{"compound": "InSc3N4", "space_group": "P-6m2", "system": "+0.75% shear strain between [11-20] and [0001]", "method": "PBE+D3(BJ)-ATM", "mean electron mass [electron masses]": 0.26}